Simulation summary

According to GGA-PBEsol, Sc2BGe2 (I4/mmm, no. 139) has a frequency of the lowest Γ-point optical mode (negative values denote imaginary frequencies) of -108.5 cm⁻¹.